Computed values

rev-vdW-DF2//r2SCAN+rVV10 run on clean Ru(0001), reaction Ru(tmm)(CO)3 → Ru(tmm)(CO)2* + CO* (Ru(tmm)(CO)3 = tricarbonyl(trimethylenemethane)ruthenium) at a full inhibitor layer of benzoic acid (bound by PhCOOH → C7H5O2* + ½ H2; 1.9 per nm²), less one molecule per cell,, slab cell with a surface area of 1.57 nm² (remark: not checked against measurements) finished: reaction energy with the products still adsorbed, referenced to the separated reactants = -3.57 eV
rev-vdW-DF2//r2SCAN+rVV10 run on amorphous MoO3 with 4.1 OH per nm² (a model of molybdenum's native oxide), carrying the product of O-H* + Ru(EtCp)(NC4H4) → O-Ru(EtCp)* + pyrrole, reaction Ru(EtCp)* + H2 → RuH(EtCp)* + H* (with that H on an atom that held the fragment), slab cell with a surface area of 1.46 nm² (remark: not checked against measurements; from a constrained structure, not a true saddle; one patch of a glass that a learned potential made; the precursor's own reaction is doubtful) finished: activation barrier from the adsorbed state = 0.72 eV, TS energy relative to separated reactants = 0.63 eV
transition-state theory on rev-vdW-DF2//r2SCAN+rVV10 run on clean Cu(111), reaction Ru(PhEt)(Et-chd) → Ru(PhEt)* + Et-chd* (Ru(PhEt)(Et-chd) = (1-ethyl-1,4-cyclohexadiene)(ethylbenzene)ruthenium) at a full inhibitor layer of 3-hexyne (bound by hexyne → C6H9* + ½ H2; 2.7 per nm²), 1.48 nm² slab cell, gas phase at 10 Pa (remark: not checked against measurements; a surface atom is drawn up, over an unknown barrier; from a constrained structure, not a true saddle; with estimated vibrations) finished: Arrhenius activation energy of the reaction from the adsorbed state at 250 °C = 3.70 eV, log10 of the first-order rate constant for reaction of the adsorbed species, in s⁻¹, at 250 °C = -19.8, log10 of the reaction probability at 250 °C = -34.1
transition-state theory on optB88-vdW//r2SCAN+rVV10 run on amorphous HfO2 with 6.7 OH per nm², reaction [C6H6N]* + Hf(OiPr)4 → OiPr* + [C6H6N]Hf(OiPr)3 (Hf(OiPr)4 = tetraisopropoxohafnium) at a full inhibitor layer of aniline (bound by aniline + OH* → C6H6N* + H2O; 4.2 per nm²), 1.19 nm² cell, gas at 10 Pa (remark: not checked against measurements; one patch of a glass that a learned potential made; the separated products may be too high; with estimated vibrations) finished: activation energy from the local Arrhenius slope for gaseous product desorption at 250 °C = 1.40 eV, log10[k_des(product) (s⁻¹)] at 250 °C = 6.8
r2SCAN+rVV10 run on amorphous Al2O3 with 7.2 F per nm², reaction Ru(tmm)(CO)3 → Ru(tmm)(CO)2* + CO (Ru(tmm)(CO)3 = tricarbonyl(trimethylenemethane)ruthenium) at a full inhibitor layer of aniline (bound by aniline → aniline*; 0.9 per nm²), 1.11 nm² cell (remark: not checked against measurements; one patch of a glass that a learned potential made; the slab has a lower form) finished: reaction energy with the products still adsorbed, referenced to the separated reactants = 0.84 eV, overall energy change of reaction from isolated reactants to isolated products = 1.08 eV
transition-state theory on rev-vdW-DF2//r2SCAN+rVV10 run on amorphous SiO2 with 4.1 OH/nm², reaction O-[C10H23Si]* + MoO2Cl2 → O-MoOCl2(O[C10H23Si])* at a full inhibitor layer of (dimethylamino)dimethyl(octyl)silane (bound by SiMe2(nOct)(NMe2) + H* → SiC10H23* + C2H7N; 2.8 per nm²), less one molecule per cell,, 1.45 nm² slab cell, gas phase at 10 Pa (remark: not checked against measurements; one patch of a glass that a learned potential made; the reference layer relaxed to a lower form; the slab has a lower form; with estimated vibrations) finished: log10 of the first-order rate constant for reaction of the adsorbed species, in s⁻¹, at 400 °C = -0.2
rev-vdW-DF2//r2SCAN+rVV10 run on clean W(110), reaction Hf(NEtMe)4 → C12H31HfN4* + H* (by C-H scission; Hf(NEtMe)4 = tetrakis(ethylmethylamido)hafnium) at a full inhibitor layer of butanethiol (bound by BuSH → C4H9S* + ½ H2; 6.1 per nm²), less one molecule per cell,, slab cell with a surface area of 1.48 nm² (remark: not checked against measurements; the reference layer relaxed to a lower form) finished: reaction energy with the products still adsorbed, referenced to the separated reactants = 1.61 eV
rev-vdW-DF2//r2SCAN+rVV10 run on pristine TiN(100), (ethylcyclopentadienyl)(pyrrolyl)ruthenium adsorbed on a full inhibitor layer of acetylacetone (enol) (bound by Hacac → C5H7O2* + ½ H2; 3.4 per nm²), slab cell with a surface area of 1.78 nm² (remark: not checked against measurements; its electronic state is in doubt) finished: energy of molecular adsorption, with negative values meaning bound = -0.50 eV
transition-state theory on r2SCAN+rVV10 run on Si(100) (2×1) reconstructed surface with every dimer atom capped by one H, reaction Si-H* + MoOCl4 → Si-Cl* + MoHOCl3, 1.18 nm² slab cell, gas phase at 10 Pa (remark: this method missed its lab check on sticking probabilities; an electron probably moves on adsorption) finished: log10(r_net / s⁻¹) per site at 150 °C, competing reactions neglected = -2.4, log10(r_net / s⁻¹) per site at 250 °C, competing reactions neglected = -2.1, log10(r_net / s⁻¹) per site at 350 °C, competing reactions neglected = -1.8, log10(r_net / s⁻¹) per site at 450 °C, competing reactions neglected = -1.6
optB88-vdW//r2SCAN+rVV10 run on clean Co(0001), reaction [C6H17N2Si]* + Ru(EtCp)2 → EtCp* + [C6H17N2Si]Ru(EtCp)* (Ru(EtCp)2 = bis(ethylcyclopentadienyl)ruthenium) at a full inhibitor layer of bis(dimethylamino)dimethylsilane (bound by SiMe2(NMe2)2 → SiC6H17N2* + ½ H2; 0.7 per nm²), slab cell with a surface area of 1.47 nm² (remark: not checked against measurements; from a constrained structure, not a true saddle) finished: activation barrier from the adsorbed state = 2.40 eV
rev-vdW-DF2//r2SCAN+rVV10 run on W native oxide, modeled as a-WO3 with 4.1 OH/nm², reaction MoCl5 → MoCl4* + Cl* at a full inhibitor layer of ethanol (bound by EtOH + OH* → C2H5O* + H2O; 3.4 per nm²), less one molecule per cell,, slab cell with a surface area of 1.46 nm² (remark: not checked against measurements; a lower path may exist; one patch of a glass that a learned potential made; the top may be a constrained point on the way into the layer) finished: TS energy relative to separated reactants = -0.56 eV, activation barrier from the adsorbed state = 0.31 eV, ΔE‡ shift of the TS level by the inhibitor (inhibited − uninhibited, best site on each) = -0.01 eV
rev-vdW-DF2//r2SCAN+rVV10 run on bare cubic-phase TaN(100) with a distortion, inhibitor layer of aniline (bound by aniline → C6H6N* + ½ H2), slab cell with a surface area of 1.54 nm² (remark: r2SCAN+rVV10 missed its lab check on layers' densities and losses; its electronic state is in doubt) finished: maximum coverage before sites run out or added molecules gain over 1.3 eV less than the first = 3.9 molecules per nm²